Mo2S2SeTe [P3m1] by optB86b-vdW (remark: doubtful: it includes the strain energy of another functional's geometry) => E_f -0.7 eV per atom
W2MoVS8 [Pmm2], under biaxial strain of -1% in the (010) plane by PBE+D3(BJ) => lattice parameter a 3.120 Å, cell parameter along the b axis 11.94 Å, c-axis lattice parameter 5.409 Å, ρ 6.354 g/cc, mean nearest-neighbour distance 2.374 Å, shortest V–X distance (X in the first shell) 2.339 Å
Cs4PdNiBi4 [C2/m] by PET-OMat-S (machine-learned potential) => E_f -0.3 eV per atom
Cd4S2SeTe [P3m1], ordered, space group P3m1, 20% unlike pairs by GGA-PBEsol => volume per atom 28 Å³/atom
cubic perovskite cesium cadmium fluoride, (001)-plane biaxial strain: +2%, cell clamped out of plane by HSE06@PBE => computed Eg 5.1 eV
W5Ge3 [P6_3/mcm] by GGA-PBEsol => electronic density of states near the Fermi level (within about 0.4 eV) 0.691 states/eV per atom
TaNbP2 [Imm2], ordered, space group Imm2, 50% unlike pairs by GGA-PBEsol => E − E(Imm2 order, 17% unlike pairs) -1.066 meV per atom
cubic cesium lead fluoride, under biaxial strain of -1% in the (001) plane by MACE-MPA-0 (machine-learned potential) (remark: without LO-TO splitting) => highest Γ-point phonon frequency 165 1/cm
Ge2SnTiO6 [P4/mmm] by GGA-PBE => volume per atom 13 Å³/atom
Al6Ga2P7N [Cm], +3% shear deformation between [001] and [010] by GGA-PBE => mean nearest-neighbour distance 2.236 Å, shortest Al–X distance (X in the first shell) 1.953 Å
AlInO3 [R3c] by AM05 (remark: doubtful) => reciprocal of the direction-averaged inverse hole effective mass 2.797 m_e
BaGe (barium monogermanide) [Cmcm] by LDA (remark: without LO-TO splitting) => highest Γ-point phonon frequency 197 1/cm